Calculated properties

Q: What does HSEsol give for CrTa₅ (C2/m) (+2% uniaxial strain along [001], other dimensions held)?
A: The computed E_g is 0.00 eV.

Task: estimate the LDA result for W₂TaB₆ (R3̄m) (-0.5% uniaxial strain along [11-20]).
Answer: computed E_g 0.00 eV